Simulation summary

Formula & Space group & Functional & Shear modulus μ [GPa] & Young's modulus of elasticity [GPa] & Transverse contraction ratio & Theoretical density [g/cm^3] & Modulus of hydrostatic compression [GPa] & Universal anisotropy index (5G_V/GR + KV/KR − 6) \\
\hline
monoclinic AgCsO6P2 & P2_1/c & r²SCAN & 13.2 & 35.4 & 0.34 & 4.02 & 35.3 & 1.5 \\